Relaxed structures from a DFT study of these cases:
- an O vacancy with added H near the interface of amorphous Al2O3 on β-Ga2O3(-201)
- an O vacancy near the interface of amorphous Al2O3 on β-Ga2O3(-201)

They can include metastable forms and reference structures, such as a clean host or a free molecule. Learned potentials proposed many of the starting structures, and made any amorphous part.

A periodic cell (Al48Ga60HO161, charge +3), relaxed in r2SCAN:
270
Lattice="10.5862 0 0 0.3246 10.5813 0 0 0 25.3893" pbc="T T T"
Al 0.456 9.924 0.028
Ga 5.936 8.657 0.1
Ga 9.87 2.221 0.332
Ga 3.665 6.627 0.275
Ga 7.804 0.129 0.419
Ga 1.708 4.204 0.454
O 3.384 4.831 0.831
O 5.434 6.92 0.767
O 0.979 2.634 1.031
O 7.617 9.021 0.951
O 9.578 0.451 1.149
O 0.428 5.486 1.056
O 8.408 6.093 1.143
O 4.767 9.951 1.087
O 8.627 3.337 1.234
O 6.153 4.031 1.247
O 6.657 1.408 1.301
O 3.858 1.891 1.285
O 2.586 7.697 1.272
O 10.476 8.481 1.294
O 1.837 10.421 1.309
Ga 4.316 3.746 2.136
Ga 6.398 5.865 2.053
Ga 2.059 1.584 2.242
Ga 8.675 8.012 2.18
Ga 3.192 9.265 2.186
Ga 1.023 7.182 2.254
Ga 5.043 0.772 2.474
Ga 9.326 4.964 2.485
Ga 7.227 2.874 2.57
Ga 10.825 10.099 2.627
O 7.099 7.34 3.128
O 2.713 3.206 3.158
O 4.9 5.303 3.168
O 3.296 0.353 3.314
O 9.872 6.708 3.256
O 5.474 2.496 3.378
O 7.662 4.605 3.378
O 2.043 6.023 3.424
O 4.272 8.165 3.408
O 1.469 8.821 3.407
O 9.234 9.436 3.431
O 0.607 1.066 3.477
O 10.479 3.891 3.489
O 6.452 10.216 3.503
O 8.328 1.739 3.595
Ga 3.745 6.489 3.99
Ga 5.968 8.504 4.028
Ga 1.605 4.355 4.062
Ga 7.78 0.078 4.171
Ga 10 2.246 4.173
Ga 9.732 6.872 5.138
Ga 3.169 0.499 5.176
Ga 5.352 2.627 5.243
Ga 7.544 4.75 5.238
Ga 1.356 8.942 5.254
O 4.874 0.93 5.728
O 9.257 5.187 5.719
O 0.826 7.266 5.743
O 7.061 3.058 5.759
O 3.043 9.41 5.76
O 1.455 4.471 5.926
O 6.384 5.946 5.947
O 3.635 6.594 5.883
O 8.579 8.043 5.944
O 5.838 8.687 5.904
O 7.665 0.245 6.006
O 2.037 1.7 5.969
O 9.851 2.381 6.008
O 4.196 3.831 5.952
O 10.765 10.157 5.981
Ga 0.481 1.12 6.992
Ga 8.083 2.011 7.031
Ga 2.651 3.242 6.974
Ga 10.266 4.131 6.997
Ga 4.826 5.369 6.952
Ga 1.872 6.221 6.963
Ga 7.027 7.471 6.961
Ga 4.073 8.334 6.954
Ga 9.209 9.572 6.988
Ga 6.233 10.462 6.984
O 9.293 0.764 8.015
O 6.525 1.426 8.026
O 0.896 2.89 7.999
O 8.709 3.558 8.033
O 3.076 5.007 7.989
O 0.325 5.644 8.016
O 5.254 7.104 7.982
O 2.501 7.763 7.968
O 7.436 9.21 7.993
O 4.697 9.871 7.992
O 1.512 0.059 8.232
O 3.696 2.185 8.218
O 5.864 4.31 8.227
O 8.053 6.411 8.227
O 10.235 8.515 8.234
Ga 3.218 0.494 8.751
Ga 5.377 2.634 8.794
Ga 7.548 4.748 8.815
Ga 9.75 6.833 8.79
Ga 1.354 8.948 8.764
Ga 0.765 3.036 9.847
Ga 5.144 7.232 9.842
Ga 7.319 9.34 9.844
Ga 9.168 0.896 9.863
Ga 2.956 5.138 9.851
O 0.268 1.362 10.439
O 2.459 3.464 10.431
O 8.995 9.803 10.448
O 4.639 5.575 10.462
O 6.825 7.673 10.452
O 3.108 0.631 10.62
O 1.798 6.332 10.646
O 3.97 8.425 10.598
O 1.217 9.088 10.63
O 6.17 10.546 10.635
O 8.026 2.086 10.688
O 5.279 2.763 10.671
O 10.192 4.215 10.662
O 7.438 4.874 10.697
O 9.626 6.964 10.667
Ga 1.327 0.26 11.603
Ga 6.447 1.509 11.646
Ga 3.524 2.395 11.65
Ga 2.428 7.86 11.63
Ga 4.601 9.961 11.593
Ga 8.64 3.647 11.674
Ga 5.67 4.519 11.725
Ga 0.237 5.761 11.661
Ga 7.856 6.601 11.71
Ga 10.057 8.721 11.651
O 1.989 1.77 12.642
O 2.84 9.604 12.647
O 4.726 1.174 12.739
O 4.109 3.936 12.7
O 8.509 8.132 12.685
O 10.672 10.278 12.65
O 6.914 3.287 12.788
O 9.067 5.382 12.818
O 6.292 6.052 12.751
O 0.651 7.527 12.759
O 5.604 8.901 12.843
O 7.453 0.447 12.897
O 9.678 2.608 12.913
O 1.269 4.704 12.855
O 3.412 6.859 12.957
Ga 9.173 0.905 13.316
Ga 0.837 2.999 13.294
Ga 7.308 9.312 13.316
Ga 2.945 5.154 13.437
Ga 5.109 7.257 13.473
Al 2.74 9.747 14.4
Al 4.637 1.208 14.525
Al 0.518 7.656 14.549
Al 6.867 3.361 14.563
Al 9.101 5.483 14.617
O 4.389 10.156 14.957
O 1.241 0.266 15.137
O 6.286 1.752 15.108
O 0.848 2.965 15.147
O 10.733 5.998 15.119
O 8.963 1.026 15.188
O 8.52 3.832 15.241
O 2.09 8.28 15.16
O 7.181 9.399 15.195
O 5.661 4.495 15.284
O 2.882 5.09 15.258
O 5.263 7.362 15.346
O 9.928 8.77 15.342
O 3.521 2.294 15.401
O 7.953 6.61 15.401
Al 7.238 0.436 15.901
Al 1.86 1.706 16.021
Al 6.332 6.059 15.957
Al 9.904 2.883 16.063
Al 4.01 3.904 16.099
Al 10.494 10.385 16.077
Al 5.446 9.031 16.185
Al 1.372 5.254 16.422
Al 8.427 8.241 16.353
O 10.592 1.478 17.026
Al 2.23 8.409 16.961
O 5.536 0.142 17.072
O 8.689 10.22 17.12
O 10.497 4.24 17.165
O 1.461 6.853 17.347
O 3.854 9.081 17.278
O 2.585 4.222 17.411
O 6.739 8.17 17.358
O 0.902 9.543 17.465
O 2.441 1.068 17.613
O 6.699 5.417 17.572
O 4.98 3.483 17.714
O 9.289 7.25 17.686
Al 3.937 0.173 17.911
H 6.284 1.525 17.87
O 7.085 1.921 18.299
Al 8.153 6.07 18.347
Al 0.752 0.532 18.406
Al 6.648 3.804 18.518
Al 8.106 0.398 18.704
Al 3.695 4.176 18.719
Al 0.303 7.467 18.689
Al 10.188 4.186 18.899
O 8.417 4.355 18.92
Al 6.647 8.389 19.12
O 9.573 0.856 19.441
O 4.128 5.647 19.577
O 10.676 5.809 19.562
O 2.08 7.952 19.616
O 4.418 0.581 19.677
O 4.921 8.458 19.685
O 7.686 9.72 19.709
O 7.503 6.925 19.752
O 0.433 2.98 19.869
O 10.277 8.614 19.943
O 1.308 0.176 20.001
O 3.336 3.061 20.061
Al 3.602 7.26 20.077
O 5.857 3.736 20.207
Al 4.855 2.189 20.412
Al 4.392 9.786 20.799
Al 10.593 1.29 20.921
Al 1.814 3.186 20.897
Al 1.258 9.128 20.853
Al 9.05 9.452 21.018
Al 5.062 5.326 21.162
Al 0.319 5.894 21.316
Al 7.999 6.483 21.407
O 1.663 4.757 21.717
O 4.129 6.863 21.741
O 9.248 5.239 21.823
O 2.94 9.443 21.795
O 10.548 10.276 21.849
O 5.443 1.675 22.006
O 1.539 1.879 21.983
O 6.408 6.165 22.012
O 0.905 7.395 22.008
O 8.644 7.992 22.013
O 5.585 9.386 22.029
O 7.813 0.023 22.228
O 9.458 2.205 22.163
O 4.366 4.294 22.508
Al 6.176 0.131 22.741
Al 5.488 7.664 22.794
Al 8.917 3.73 22.891
Al 5.611 3.139 23.069
Al 2.747 4.79 23.146
Al 9.236 0.661 23.214
O 7.217 3.733 23.508
Al 3.124 9.444 23.593
Al 1.755 1.746 23.717
Al 1.03 7.377 23.75
Al 8.633 8.213 23.792
O 6.901 7.914 23.964
O 3.093 0.574 24.103
O 2.176 3.433 24.132
O 2.313 6.172 24.173
O 4.313 8.211 24.151
O 0.233 1.028 24.321
O 9.917 6.993 24.251
O 1.542 8.972 24.261
O 9.421 9.706 24.35
O 9.808 4.108 24.378
O 6.215 10.517 24.476
O 8.248 1.62 24.623
O 5.333 2.443 24.604
Al 4.511 0.943 25.231
Al 6.963 2.895 25.339
Al 9.622 5.603 25.302

A periodic cell (Al48Ga60HO161, charge +3), relaxed in r2SCAN:
270
Lattice="10.5862 0 0 0.3246 10.5813 0 0 0 25.3893" pbc="T T T"
Al 0.443 9.912 0.032
Ga 5.917 8.668 0.129
Ga 9.866 2.235 0.346
Ga 3.655 6.643 0.251
Ga 7.805 0.137 0.432
Ga 1.707 4.198 0.458
O 3.386 4.837 0.803
O 5.421 6.928 0.781
O 7.629 9.016 0.935
O 0.987 2.621 1.028
O 9.574 0.454 1.148
O 0.413 5.465 1.065
O 4.751 9.951 1.097
O 6.168 4.02 1.21
O 8.39 6.096 1.15
O 6.655 1.428 1.274
O 3.859 1.894 1.275
O 8.708 3.366 1.311
O 2.576 7.695 1.268
O 10.471 8.479 1.298
O 1.83 10.414 1.303
Ga 6.419 5.871 2.038
Ga 4.321 3.756 2.121
Ga 2.058 1.585 2.246
Ga 8.679 8.008 2.188
Ga 3.184 9.26 2.191
Ga 1.022 7.175 2.254
Ga 5.038 0.783 2.469
Ga 7.244 2.885 2.544
Ga 9.343 4.943 2.492
Ga 10.826 10.098 2.63
O 2.723 3.212 3.145
O 4.913 5.303 3.146
O 7.101 7.352 3.127
O 3.295 0.361 3.312
O 9.88 6.703 3.255
O 5.486 2.504 3.361
O 7.658 4.615 3.375
O 2.056 6.02 3.42
O 4.275 8.168 3.408
O 1.474 8.821 3.406
O 9.235 9.439 3.43
O 0.608 1.065 3.474
O 10.497 3.894 3.522
O 6.458 10.224 3.484
O 8.328 1.742 3.592
Ga 3.76 6.487 3.981
Ga 5.971 8.513 4.024
Ga 1.624 4.355 4.071
Ga 7.782 0.083 4.17
Ga 10.002 2.245 4.173
Ga 9.749 6.868 5.14
Ga 3.186 0.502 5.177
Ga 5.372 2.63 5.229
Ga 7.557 4.751 5.234
Ga 1.374 8.941 5.256
O 4.895 0.932 5.718
O 9.269 5.186 5.722
O 0.845 7.263 5.74
O 7.077 3.059 5.759
O 3.061 9.411 5.755
O 4.215 3.832 5.943
O 1.478 4.474 5.932
O 6.401 5.949 5.944
O 3.655 6.594 5.876
O 8.6 8.043 5.944
O 5.857 8.693 5.9
O 7.681 0.246 6.004
O 2.054 1.705 5.964
O 9.866 2.379 6.01
O 10.785 10.157 5.98
Ga 4.847 5.37 6.947
Ga 0.5 1.121 6.991
Ga 8.103 2.013 7.032
Ga 2.674 3.243 6.972
Ga 10.285 4.131 6.997
Ga 1.893 6.222 6.963
Ga 7.047 7.473 6.958
Ga 4.093 8.336 6.951
Ga 9.229 9.573 6.986
Ga 6.253 10.466 6.983
O 9.315 0.763 8.015
O 6.545 1.427 8.025
O 0.919 2.889 7.997
O 8.73 3.558 8.034
O 3.103 5.008 7.985
O 0.345 5.644 8.014
O 5.276 7.108 7.978
O 2.521 7.767 7.962
O 7.458 9.212 7.992
O 4.717 9.875 7.987
O 1.536 0.062 8.23
O 3.72 2.186 8.213
O 5.886 4.312 8.223
O 8.073 6.412 8.225
O 10.259 8.517 8.232
Ga 3.241 0.497 8.753
Ga 5.4 2.636 8.794
Ga 7.57 4.749 8.812
Ga 9.771 6.837 8.784
Ga 1.377 8.952 8.763
Ga 0.803 3.031 9.845
Ga 2.994 5.136 9.848
Ga 5.179 7.232 9.838
Ga 7.352 9.343 9.844
Ga 9.201 0.897 9.865
O 0.303 1.359 10.438
O 2.496 3.462 10.427
O 6.859 7.675 10.448
O 9.029 9.803 10.447
O 4.676 5.575 10.46
O 3.146 0.633 10.621
O 1.835 6.335 10.629
O 4.008 8.427 10.595
O 1.25 9.094 10.631
O 6.207 10.548 10.64
O 8.059 2.086 10.686
O 5.311 2.763 10.671
O 10.231 4.207 10.665
O 7.472 4.871 10.694
O 9.659 6.964 10.662
Ga 1.359 0.263 11.609
Ga 0.278 5.762 11.643
Ga 2.466 7.86 11.621
Ga 4.638 9.962 11.593
Ga 6.483 1.512 11.652
Ga 3.562 2.396 11.654
Ga 8.675 3.643 11.674
Ga 5.707 4.519 11.726
Ga 7.893 6.602 11.703
Ga 10.089 8.727 11.653
O 2.023 1.776 12.635
O 2.885 9.608 12.646
O 4.145 3.94 12.698
O 6.332 6.053 12.742
O 0.701 7.523 12.738
O 8.543 8.133 12.681
O 10.701 10.284 12.66
O 4.769 1.18 12.752
O 6.947 3.276 12.788
O 1.314 4.715 12.844
O 9.107 5.379 12.806
O 5.643 8.905 12.847
O 7.49 0.449 12.903
O 9.71 2.6 12.921
O 3.45 6.862 12.954
Ga 9.199 0.903 13.347
Ga 0.872 3.01 13.275
Ga 7.346 9.317 13.322
Ga 2.987 5.158 13.442
Ga 5.151 7.255 13.467
Al 2.81 9.757 14.397
Al 4.701 1.215 14.542
Al 0.589 7.64 14.521
Al 6.911 3.342 14.567
Al 9.143 5.471 14.601
O 4.453 10.16 14.975
O 1.313 0.288 15.113
O 6.353 1.733 15.148
O 0.895 3.014 15.127
O 0.191 5.991 15.103
O 9.002 1.017 15.24
O 8.562 3.824 15.217
O 2.147 8.288 15.151
O 7.236 9.377 15.206
O 5.716 4.495 15.259
O 2.93 5.119 15.27
O 5.31 7.351 15.339
O 10.009 8.752 15.293
O 3.58 2.316 15.394
O 8.003 6.604 15.387
Al 7.241 0.385 16.019
Al 1.91 1.749 16.017
Al 9.941 2.878 16.038
Al 6.379 6.047 15.953
Al 10.588 10.383 16.02
Al 4.051 3.934 16.094
Al 5.497 9.001 16.197
Al 8.485 8.217 16.291
Al 1.379 5.22 16.397
Al 2.269 8.41 16.945
O 0.133 1.511 16.974
O 5.63 0.118 17.088
O 8.806 10.043 17.094
O 10.464 4.253 17.15
O 1.507 6.841 17.336
O 3.897 9.068 17.28
O 2.503 4.142 17.39
O 6.763 8.153 17.376
O 0.948 9.579 17.454
O 2.53 1.07 17.591
O 6.751 5.455 17.573
O 4.95 3.696 17.692
O 9.332 7.258 17.689
Al 4.01 0.155 17.915
H 6.353 1.379 18.344
Al 0.874 0.614 18.379
Al 8.211 6.051 18.359
Al 6.567 3.92 18.628
Al 3.611 4.191 18.712
Al 0.368 7.379 18.683
Al 9.21 9.965 18.788
Al 10.178 4.127 18.883
O 8.416 4.321 18.92
O 6.503 2.083 18.995
Al 6.621 8.319 19.144
O 9.675 0.831 19.291
O 3.95 5.659 19.609
O 10.645 5.781 19.563
O 1.982 7.944 19.635
O 4.399 0.507 19.663
O 4.894 8.408 19.717
O 0.486 2.948 19.841
O 7.515 6.861 19.772
O 10.184 8.732 19.781
O 7.768 9.558 19.762
O 1.348 0.168 19.991
O 3.432 2.994 20.02
Al 3.522 7.27 20.116
Al 5.109 2.163 20.22
O 5.843 3.996 20.325
Al 1.238 9.175 20.843
Al 4.358 9.784 20.796
Al 10.564 1.295 20.864
Al 1.906 3.113 20.865
Al 4.988 5.365 21.189
Al 8.913 9.412 21.224
Al 0.288 5.811 21.324
Al 7.945 6.427 21.444
O 1.65 4.698 21.691
O 9.211 5.189 21.828
O 4.059 6.889 21.772
O 2.894 9.409 21.791
O 10.488 10.245 21.801
O 5.479 1.695 21.928
O 1.512 1.847 21.97
O 0.802 7.37 21.966
O 9.427 2.173 22.136
O 6.341 6.225 22.052
O 8.625 7.917 22.092
O 5.532 9.404 22.055
O 7.763 0.003 22.318
O 4.313 4.33 22.546
Al 6.106 0.17 22.753
Al 5.443 7.678 22.818
Al 8.877 3.69 22.89
Al 5.564 3.148 22.991
Al 2.696 4.775 23.149
Al 9.221 0.672 23.238
O 7.174 3.715 23.494
Al 3.084 9.422 23.591
Al 1.727 1.735 23.703
Al 0.97 7.362 23.719
Al 8.587 8.184 23.886
O 6.852 7.932 23.995
O 3.054 0.551 24.096
O 2.133 3.417 24.132
O 2.242 6.161 24.156
O 4.26 8.192 24.177
O 1.494 8.954 24.236
O 0.208 1.018 24.31
O 9.882 6.967 24.282
O 9.773 4.075 24.377
O 9.412 9.696 24.354
O 5.272 2.426 24.533
O 6.171 10.524 24.486
O 8.238 1.64 24.634
Al 4.467 0.938 25.217
Al 6.875 2.87 25.278
Al 9.599 5.564 25.318

A periodic cell (Al48Ga60HO161, charge +2, net moment 1 μB), relaxed in r2SCAN:
270
Lattice="10.5862 0 0 0.3246 10.5813 0 0 0 25.3893" pbc="T T T"
Al 0.469 9.932 0.029
Ga 5.967 8.678 0.102
Ga 3.687 6.656 0.233
Ga 7.843 0.142 0.434
Ga 9.89 2.251 0.356
Ga 1.719 4.238 0.411
O 3.405 4.85 0.801
O 5.457 6.94 0.762
O 1.013 2.668 1.034
O 0.434 5.518 1.041
O 7.614 9.06 0.993
O 4.771 9.958 1.083
O 9.601 0.471 1.171
O 6.2 4.024 1.192
O 8.405 6.128 1.156
O 6.669 1.434 1.276
O 3.876 1.9 1.265
O 2.609 7.7 1.266
O 10.493 8.493 1.298
O 1.856 10.43 1.305
O 8.771 3.379 1.366
Ga 6.447 5.886 2.029
Ga 4.338 3.765 2.108
Ga 2.081 1.605 2.233
Ga 1.044 7.183 2.24
Ga 8.695 8.021 2.18
Ga 3.21 9.274 2.177
Ga 5.066 0.793 2.453
Ga 7.27 2.896 2.533
Ga 9.369 4.947 2.478
Ga 10.85 10.109 2.631
O 4.935 5.316 3.131
O 7.122 7.359 3.139
O 2.757 3.216 3.158
O 3.321 0.371 3.304
O 9.901 6.71 3.251
O 5.507 2.52 3.353
O 7.673 4.632 3.37
O 2.078 6.03 3.417
O 4.295 8.181 3.404
O 1.496 8.829 3.403
O 9.26 9.444 3.44
O 0.634 1.081 3.474
O 10.523 3.915 3.536
O 6.47 10.243 3.499
O 8.343 1.754 3.601
Ga 3.782 6.498 3.969
Ga 5.991 8.527 4.019
Ga 1.653 4.363 4.068
Ga 7.803 0.091 4.165
Ga 10.022 2.26 4.163
Ga 9.762 6.877 5.129
Ga 3.199 0.513 5.165
Ga 5.384 2.641 5.218
Ga 7.57 4.763 5.225
Ga 1.388 8.948 5.25
O 4.904 0.947 5.719
O 9.279 5.199 5.724
O 0.857 7.272 5.738
O 7.087 3.072 5.756
O 3.074 9.423 5.753
O 4.228 3.84 5.943
O 1.495 4.483 5.932
O 6.413 5.958 5.944
O 3.67 6.602 5.869
O 8.614 8.05 5.943
O 5.869 8.702 5.899
O 7.694 0.253 6.002
O 2.068 1.711 5.966
O 9.88 2.387 6.005
O 10.798 10.164 5.978
Ga 4.858 5.378 6.945
Ga 4.105 8.345 6.945
Ga 0.511 1.129 6.988
Ga 8.114 2.021 7.023
Ga 2.685 3.25 6.973
Ga 10.297 4.139 6.992
Ga 1.905 6.228 6.958
Ga 7.06 7.482 6.956
Ga 9.241 9.58 6.984
Ga 6.263 10.475 6.978
O 9.325 0.77 8.01
O 6.555 1.436 8.018
O 0.928 2.897 7.997
O 8.741 3.565 8.026
O 3.112 5.017 7.986
O 0.357 5.652 8.011
O 5.285 7.117 7.976
O 2.534 7.773 7.96
O 7.467 9.22 7.99
O 4.725 9.883 7.985
O 1.544 0.065 8.225
O 3.728 2.192 8.213
O 5.897 4.318 8.218
O 8.086 6.419 8.221
O 10.27 8.521 8.227
Ga 3.248 0.503 8.753
Ga 5.411 2.643 8.79
Ga 7.582 4.755 8.807
Ga 9.782 6.841 8.788
Ga 1.388 8.956 8.763
Ga 0.798 3.04 9.849
Ga 2.991 5.144 9.85
Ga 5.181 7.24 9.837
Ga 7.356 9.351 9.845
Ga 9.204 0.903 9.861
O 0.307 1.361 10.43
O 2.495 3.468 10.422
O 6.863 7.68 10.441
O 9.037 9.807 10.437
O 4.676 5.581 10.45
O 3.135 0.636 10.62
O 1.832 6.332 10.648
O 4.012 8.432 10.603
O 1.258 9.089 10.629
O 6.204 10.56 10.622
O 8.055 2.099 10.663
O 5.308 2.769 10.663
O 10.226 4.224 10.652
O 7.475 4.881 10.684
O 9.664 6.974 10.662
Ga 1.364 0.268 11.611
Ga 6.488 1.52 11.643
Ga 2.464 7.864 11.632
Ga 4.644 9.973 11.598
Ga 3.549 2.404 11.653
Ga 8.672 3.652 11.668
Ga 5.706 4.521 11.714
Ga 0.27 5.761 11.669
Ga 7.895 6.612 11.705
Ga 10.091 8.726 11.652
O 2.012 1.787 12.648
O 10.716 10.275 12.645
O 4.753 1.169 12.72
O 4.141 3.944 12.69
O 6.333 6.055 12.727
O 8.541 8.148 12.681
O 2.882 9.606 12.654
O 6.939 3.291 12.77
O 9.108 5.391 12.8
O 0.686 7.522 12.759
O 5.662 8.915 12.841
O 7.511 0.454 12.877
O 9.711 2.596 12.885
O 1.304 4.695 12.863
O 3.455 6.853 12.944
Ga 9.225 0.899 13.332
Ga 0.85 3.001 13.336
Ga 2.979 5.156 13.446
Ga 5.156 7.263 13.445
Ga 7.36 9.335 13.355
Al 2.788 9.732 14.411
Al 4.681 1.206 14.507
Al 6.889 3.366 14.559
Al 9.127 5.469 14.611
Al 0.553 7.634 14.553
O 4.44 10.158 14.96
O 1.298 0.256 15.146
O 6.312 1.745 15.061
O 10.761 5.976 15.114
O 2.144 8.242 15.137
O 9.064 1.012 15.207
O 0.807 2.931 15.189
O 8.541 3.833 15.178
O 7.244 9.46 15.224
O 5.686 4.514 15.266
O 2.898 5.084 15.267
O 5.314 7.368 15.306
O 3.556 2.31 15.359
O 7.996 6.624 15.381
O 9.98 8.755 15.351
Al 7.315 0.531 16.002
Al 1.913 1.723 15.99
Al 6.381 6.075 15.952
Al 9.812 2.775 16.128
Al 4.045 3.911 16.087
Al 5.528 9.026 16.146
Al 10.539 10.348 16.118
Al 1.349 5.182 16.421
Al 8.467 8.26 16.38
Al 2.31 8.301 16.933
O 5.608 0.13 17.097
O 0.085 1.395 17.111
O 10.46 4.195 17.169
O 3.922 9.012 17.248
O 8.755 10.146 17.183
O 6.745 8.127 17.329
O 2.55 4.117 17.387
O 1.498 6.783 17.35
O 1.022 9.467 17.434
O 2.586 1.025 17.546
O 6.749 5.427 17.56
O 4.987 3.566 17.7
O 9.325 7.227 17.678
Al 4.024 0.073 17.909
H 6.074 1.542 18.11
Al 1.044 0.439 18.277
Al 8.215 6.034 18.35
Al 6.62 3.873 18.576
Al 7.908 0.389 18.736
Al 3.656 4.151 18.713
Al 0.324 7.459 18.693
O 6.551 1.865 18.915
Al 10.17 4.126 18.899
O 8.405 4.31 18.947
Al 6.595 8.288 19.1
O 10.653 5.77 19.546
O 4.016 5.627 19.587
O 2.041 7.959 19.608
O 4.344 0.478 19.66
O 7.494 6.861 19.731
O 4.882 8.371 19.695
O 7.53 9.641 19.694
O 1.137 0.198 19.948
O 9.116 0.73 19.881
O 0.402 2.904 19.862
O 10.252 8.618 19.916
O 3.4 2.963 20.009
Al 3.531 7.229 20.108
Al 5.054 2.12 20.229
O 5.846 3.889 20.262
Al 1.858 3.091 20.84
Al 4.381 9.728 20.79
Al 10.498 1.291 20.912
Al 1.186 9.131 20.857
Al 9.027 9.61 20.911
Al 5.046 5.334 21.159
Al 0.304 5.839 21.299
Al 7.994 6.525 21.403
O 1.656 4.689 21.654
O 9.222 5.247 21.831
O 4.089 6.849 21.762
O 2.897 9.43 21.755
O 5.481 1.658 21.912
O 8.635 8.056 21.95
O 10.575 10.256 21.913
O 1.536 1.83 21.959
O 6.392 6.214 22.014
O 0.894 7.343 21.985
O 5.541 9.376 22.054
O 9.471 2.224 22.229
O 7.805 0.017 22.292
O 4.342 4.304 22.505
Al 6.154 0.129 22.725
Al 5.481 7.656 22.801
Al 8.886 3.745 22.907
Al 5.573 3.115 22.974
Al 2.718 4.777 23.1
Al 9.247 0.664 23.23
O 7.169 3.708 23.484
Al 3.101 9.422 23.557
Al 1.74 1.735 23.686
Al 1.003 7.365 23.725
Al 8.631 8.276 23.712
O 6.908 7.946 23.961
O 3.066 0.546 24.084
O 2.15 3.427 24.104
O 2.267 6.141 24.157
O 9.886 7.032 24.232
O 4.281 8.179 24.153
O 1.527 8.955 24.248
O 0.236 1.036 24.348
O 9.76 4.148 24.397
O 9.41 9.733 24.39
O 5.27 2.415 24.522
O 6.188 10.518 24.465
O 8.257 1.668 24.669
Al 4.475 0.922 25.202
Al 6.869 2.859 25.257
Al 9.606 5.653 25.3
